formula & space group & functional & E$_{surf}$ [J/m^2] \\
\hline
(010)-oriented Ni$_{4}$CuO$_{5}$ surface & C2/m & r²SCAN+U & 0.98 \\